DFT-PBEsol gives the band of the symmetric N-C stretch of CH3 bonded to N (3 modes per cell) at the reacting site after the step Ge-O-H* + Hf(NMe2)4 → Ge-O-Hf(NMe2)3* + HNMe2 (earlier: GeCl4 binds at O-H and loses Cl as HCl, then H2O replaces the grafted group's Cl with OH, releasing HCl (three times)) on OH-terminated α-cristobalite SiO$_{2}$(101) with 4.9 single Si-OH groups per nm² (1.6 nm² surface cell) (remark: not checked against measurements; the product may have lower forms) an infrared intensity (per cell, field normal to the surface) of 110 km/mol.